DFT results

## BaTh₂S₅ [P2₁/c]
r2SCAN+rVV10 results
Th–S nearest-neighbor distance: 2.75 Å
Ba–S nearest-neighbor distance: 3.09 Å

## NiCo4VS8 [R3m]
r2SCAN meta-GGA results
Ni–S nearest-neighbor distance: 2.11 Å
V–S nearest-neighbor distance: 2.19 Å
Co–S nearest-neighbor distance: 2.21 Å